When a freestanding HfO₂ membrane with (112) faces and 8 cation layers, derived from the tetragonal P42/nmc polymorph (H₂O adsorbed on both surfaces at 1 per 36 Å² each, indexed to lattice parameters 3.6, 3.6 and 5.2 Å) is calculated with r2SCAN on r2SCAN+rVV10 geometries (remark: the same calculation in r2SCAN+rVV10 missed its lab check; the bare film is only metastable; it may have no barrier to the lower form; only metastable), the energy change from the bare film (per H2O taken up, negative if favorable) is -2.672 eV.

We ran r2SCAN on migration of the Ni_{W}–V_{W} pair in bcc W (path: the lowest for long-range travel) (remark: the same calculation in PBEsol missed its lab check) and found that its migration volume (positive if pressure raises the barrier) is 0.1 Å³, its slope of the migration barrier with tensile biaxial strain in the (110) plane (minimum over orientations) is -59 meV/%, its slope of the migration barrier with tensile biaxial strain in the (110) plane (maximum over orientations) is 42 meV/%, its slope of the migration barrier with tensile strain under uniaxial stress along [100] (minimum over orientations) is -12 meV/% and its slope of the migration barrier with tensile strain under uniaxial stress along [100] (maximum over orientations) is 5 meV/%.

We ran r2SCAN ΔSCF on r2SCAN+rVV10 geometries on a Hf atom (in a molecule with no bond to the surface; bonded to 12 C) of intact adsorbed HfCp2Me2 on α-cristobalite SiO2(101) with 4.9 single silanols per nm² (coverage 0.61 per nm²) (remark: its lab check passed, but had no case like this; its calibration, in a metal, may not carry over; less sure for a transition metal in a compound) and found that its core-level Hf 4f7/2 binding energy (from the vacuum level of the adsorbate-free surface, calibrated to one measured line) is 20.74 eV.

When the band of the Si-O stretch of OH bonded to Si (the higher in wavenumber of 2 such; one mode per cell) on β-Si₃N₄(0001) with 6.0 OH/nm² and 6.0 NH/nm² (1.5 nm² surface cell) is calculated with PBEsol (remark: not checked against measurements; rough, from few k-points), the infrared intensity (per cell, summed over both in-plane directions) is 0.5 km/mol.

When R3m InGaZnO₄ with Sc substituted for 6.25% of the Ga atoms (7.7×10²⁰ cm⁻³) (crystalline, Ga and Zn in distinct layers, ordered neutral dopants, lattice constants fixed at pristine r2SCAN values, SOC neglected) is calculated with LAK on r2SCAN geometries (remark: not checked against measurements), the number of free carriers per dopant in the host's bands is 0.00.

When B on Mg's site next to a vacancy of O in MgO [Fm-3m] (charge +2, spin 1/2, about Cs symmetry, nucleus: Mg with 5 O at 2.03 to 2.10 Å, with the most spin) is calculated with PBEsol on HSE06 geometries, the quadrupole coupling eQVzz/h of ²⁵Mg is 4.46 MHz and the net spin on the atom (in its Voronoi cell) is 0.150 electrons.

We ran r2SCAN on Be diffusing by the vacancy mechanism in Ti₃SiC₂ [P6₃/mmc] (Si-site substitutional–vacancy pair, vacancy also on the Si site) (remark: this method missed its lab check) and found that its activation energy of diffusion at a fixed vacancy concentration is 0.79 eV.

We ran PBEsol on Ga-doped m-Hf₀.₇₅Zr₀.₂₅O₂ (P21/c), 12.5 cat% Ga, with 3.12% compensating O vacancies (zero pressure, one Hf₂₁Zr₇Ga₄O₆₂ SQS) (remark: not checked against measurements) and found that its shortest edge of the pseudocubic cell is 5.109 Å, its middle edge of the pseudocubic cell is 5.118 Å and its longest edge of the pseudocubic cell is 5.300 Å.

When dissociation of adsorbed N₂H₄ into 2 adsorbed NH₂ on Ir(211) at a F precoverage of 12.8 nm⁻² (supercell area of 1.09 nm²) is calculated with RPBE//rev-vdW-DF2 (remark: the layer rearranges into a higher form than its reference, and a lower one may exist; any barrier to entering the layer is left out), the energy of the transition state relative to the gas-phase reactant is -0.89 eV.

We ran PBE0-D3(BJ)//ωB97X-D3(BJ) on gaseous WCl5(thf)⁻ (triplet, anion of: pentachloro(tetrahydrofuran)tungsten) (remark: the singlet is spin-contaminated, so the true gap is probably about twice this) and found that its electronic energy of the singlet relative to the triplet is 0.33 eV.

When an ordered monolayer of the carboxylic acid C19H38O2 (R-COOH → RCOO* + ½ H2, R = octadecyl) on bare WC(0001), ending in W (molecules packed at 3.9 per nm², 2 to a cell) is calculated with r2SCAN+rVV10 on rev-vdW-DF2 geometries (remark: not checked against measurements; a carboxylate has bent over, and binds through its carbon too), the reaction energy per molecule (from the uncoated surface and the gas, negative if favourable) is -3.43 eV.

When the etch step (*Ge)Si(OH)3 + HCl(g) → *GeH + SiCl(OH)3(g) (HCl breaking the last Si-Ge back bond) on Ge(111), with one H on each top Ge atom (1.25 nm² cell) is calculated with r2SCAN+rVV10, the change in the cell's outward dipole (at the transition state, from the surface before the step) is -0.37 e Å, the Hirshfeld charge of the reacting Ge atom (at the transition state) is 0.05 e, the Hirshfeld charge of the reacting Si atom (at the transition state) is 0.47 e, the Hirshfeld charge of the reacting Cl atom (at the transition state) is -0.20 e, the Hirshfeld charge of the reacting H atom (at the transition state) is -0.02 e and the change in the cell's outward dipole (after the step, with any gaseous product gone, from the surface before the step) is -0.08 e Å.

When NH₃* → NH₂* + H* on Ru(0001) with 1.9 nm⁻² of preadsorbed N,N'-dimethylacetamidinate (1.59 nm² cell, Me-amd: N,N'-dimethylacetamidinate) is calculated with optB88-vdW//rev-vdW-DF2 (remark: the same calculation in rev-vdW-DF2 missed its lab check on clean surfaces' barriers; the clean surface's cell may differ in width), the energy of the transition state less that on the clean surface, both relative to the gas is 0.15 eV.

When an isolated 2.85 nm thick (001) slab of TaP [I4₁md] (asymmetric slab of 20 atomic layers, Ta-terminated top surface) is calculated with RPBE on rescaled r2SCAN geometries (remark: functionals differ widely on its moments), the density of states at the Fermi level is 0.247 states/(eV atom).

We ran HSE06 on a Ga atom (bonded to 5 O at 1.90 to 2.08 Å; 2.1 Å from the defect's centre; 7.0 Å into the β-Ga2O3 from the other interface) at an O vacancy (charge 0; 6.0 Å into the β-Ga2O3 from the interface) in a stack of a-Al₂O₃/β-Ga₂O₃(2̄01) (remark: one small model of the interface; the glass has partly ordered) and found that its intrinsic-atomic-orbital (IAO) charge of Ga (ground state) is 1.06 e.

When a Si dangling bond (backed by three Si, a centre of the Pb family) near the interface of SiO2 on Si0.75Ge0.25(110) strained to Si (0.9 Å into the Si0.75Ge0.25 from interface 1, total charge 0, reaction: Si• + H2S → Si-SH + H) is calculated with LC-ωPBE (remark: one path at one site in one model; the bonds that change differ from those named; the released atom ends up bonded, not free; the products have a lower arrangement; not checked against measurements), the reverse barrier is 0.86 eV.